At the r2SCAN+rVV10 level, BaNd4Se6 (space group Cmcm) shows a volumetric mass density of 6.17 g/cm³, an energy above the convex hull of competing phases of 17 meV per atom and a Fermi-level density of states of 0.30 per eV per atom.
At the DFT-r2SCAN level, TaWB (space group Ima2) shows a volumetric mass density of 16.14 g/cm³, an energy above the convex hull of competing phases of 147 meV per atom, a cohesive energy (E_coh) of 7.83 eV/atom and a Fermi-level density of states of 0.23 per eV per atom.
According to DFT-r2SCAN, ZrTaN (space group P4/nmm) has a volumetric mass density of 11.14 g/cm³, an energy above the convex hull of competing phases of 13 meV per atom, a cohesive energy (E_coh) of 7.44 eV/atom and a Fermi-level density of states of 0.59 per eV per atom.
In experiments on BiVO4 (Pbcn), the density is 6.57 g/cm³ (pucherite). At the DFT-r2SCAN level, orthorhombic bismuth vanadate shows a volumetric mass density of 6.74 g/cm³, an energy above the convex hull of competing phases of 8 meV per atom and a cohesive energy (E_coh) of 5.16 eV/atom.
At the DFT-r2SCAN level, Sc2GeS (space group I4_1/amd) shows a volumetric mass density of 4.16 g/cm³, an energy above the convex hull of competing phases of 3 meV per atom, a cohesive energy (E_coh) of 5.25 eV/atom and a Fermi-level density of states of 0.15 per eV per atom.
According to DFT-r2SCAN, CdIn2GeAs4 (space group I-42m) has a volumetric mass density of 5.52 g/cm³, an energy above the convex hull of competing phases of 6 meV per atom and a cohesive energy (E_coh) of 2.92 eV/atom.
At the r2SCAN+rVV10 level, KCuHfTe3 (space group P2_1/m) shows a volumetric mass density of 6.27 g/cm³, an energy above the convex hull of competing phases of -31 meV per atom and a cohesive energy (E_coh) of 4.11 eV/atom.
At the DFT-r2SCAN level, Ag2HgGeSe4 (space group I-4) shows a volumetric mass density of 6.27 g/cm³, an energy above the convex hull of competing phases of 1 meV per atom and a cohesive energy (E_coh) of 2.78 eV/atom.
At the DFT-r2SCAN level, Al2SiSe (space group I-42d) shows a volumetric mass density of 2.86 g/cm³, an energy above the convex hull of competing phases of 71 meV per atom and a cohesive energy (E_coh) of 3.97 eV/atom.
At the r2SCAN+U level, LiTaO2 (space group P6_3/mmc) shows a volumetric mass density of 9.63 g/cm³ and an energy above the convex hull of competing phases of -28 meV per atom.
According to DFT-r2SCAN, Ni2BiS (space group Pmma) has a volumetric mass density of 8.15 g/cm³, an energy above the convex hull of competing phases of 44 meV per atom, a cohesive energy (E_coh) of 3.87 eV/atom and a Fermi-level density of states of 0.52 per eV per atom.
At the DFT-r2SCAN level, Sr3AlO (space group P4/mmm) shows a volumetric mass density of 3.68 g/cm³, an energy above the convex hull of competing phases of 21 meV per atom, a cohesive energy (E_coh) of 3.64 eV/atom and a Fermi-level density of states of 0.38 per eV per atom.
At the DFT-r2SCAN level, BiTeSe (space group C2/m) shows a volumetric mass density of 6.69 g/cm³, an energy above the convex hull of competing phases of 43 meV per atom and a cohesive energy (E_coh) of 2.63 eV/atom.
According to DFT-r2SCAN, NiIr3Ge4 (space group Pm) has a volumetric mass density of 12.72 g/cm³, an energy above the convex hull of competing phases of -1 meV per atom, a cohesive energy (E_coh) of 5.53 eV/atom and a Fermi-level density of states of 0.31 per eV per atom.
According to r2SCAN+rVV10, Y5Te7 (space group C2/m) has a volumetric mass density of 5.81 g/cm³, an energy above the convex hull of competing phases of 34 meV per atom, a cohesive energy (E_coh) of 4.92 eV/atom and a Fermi-level density of states of 0.23 per eV per atom.
At the DFT-r2SCAN level, CaPd2Cu3 (space group P6/mmm) shows a volumetric mass density of 7.72 g/cm³, an energy above the convex hull of competing phases of 9 meV per atom, a cohesive energy (E_coh) of 4.01 eV/atom and a Fermi-level density of states of 0.30 per eV per atom.
At the DFT-r2SCAN level, Au2PbP2 (space group Cmcm) shows a volumetric mass density of 10.41 g/cm³, an energy above the convex hull of competing phases of -37 meV per atom, a cohesive energy (E_coh) of 3.47 eV/atom and a Fermi-level density of states of 0.34 per eV per atom.
At the r2SCAN+rVV10 level, CuHg8As8P7 (space group Cm) shows a volumetric mass density of 7.48 g/cm³, an energy above the convex hull of competing phases of 137 meV per atom, a cohesive energy (E_coh) of 2.37 eV/atom and a Fermi-level density of states of 0.23 per eV per atom.
According to DFT-r2SCAN, VCrB4 (space group P6/mmm) has a volumetric mass density of 5.15 g/cm³, an energy above the convex hull of competing phases of 0 meV per atom, a cohesive energy (E_coh) of 6.05 eV/atom and a Fermi-level density of states of 0.32 per eV per atom.
According to DFT-r2SCAN, ordered Mg0.8Hg0.2S (space group R3m) has a volumetric mass density of 3.26 g/cm³, an energy above the convex hull of competing phases of 38 meV per atom and a cohesive energy (E_coh) of 3.56 eV/atom.
At the r2SCAN+rVV10 level, Sc6Se2S (space group P2_1/c) shows a volumetric mass density of 4.10 g/cm³, an energy above the convex hull of competing phases of 62 meV per atom, a cohesive energy (E_coh) of 5.02 eV/atom and a Fermi-level density of states of 0.68 per eV per atom.
At the DFT-r2SCAN level, Lu(SeO3)F (space group P2_1/m) shows a volumetric mass density of 5.56 g/cm³, an energy above the convex hull of competing phases of 2 meV per atom and a cohesive energy (E_coh) of 5.25 eV/atom.
According to DFT-r2SCAN, Ba2AsBr (space group R-3m) has a volumetric mass density of 4.57 g/cm³, an energy above the convex hull of competing phases of -59 meV per atom and a cohesive energy (E_coh) of 3.96 eV/atom.
According to DFT-r2SCAN, La18Mn8AgSb36 (space group C2) has a volumetric mass density of 6.63 g/cm³, an energy above the convex hull of competing phases of 33 meV per atom, a cohesive energy (E_coh) of 3.95 eV/atom and a Fermi-level density of states of 0.23 per eV per atom.